Task: estimate the DD-PBE0 on HSE06 geometries result for a N vacancy neighboring Zr at the Al position (VN–ZrAl) in wurtzite AlN in P6<sub>3</sub>mc, No. 186 (charge -1, spin 1/2, about Cs symmetry, nucleus: Al with 3 N at 1.92 to 1.95 Å, 2.85 Å from the atom with the most spin, mean of 2 alike) (remark: the isotropic part lacks core polarization).
Answer: isotropic ²⁷Al hyperfine coupling a 199 MHz and axial ²⁷Al hyperfine coupling b (A∥ = a + 2b) 14.1 MHz

Task: estimate the PBEsol on HSE06 geometries result for Ga on Al's site next to Ga on Al's site in alpha-Al2O3 in R-3c (charge -1, spin 1/2, about C1 symmetry, nucleus: Al with 6 O at 1.80 to 1.99 Å, 3.72 Å from the atom with the most spin) (remark: this charge is never the stable one; the isotropic part lacks core polarization).
Answer: isotropic ²⁷Al hyperfine coupling a 20.0 MHz and axial ²⁷Al hyperfine coupling b (A∥ = a + 2b) 0.52 MHz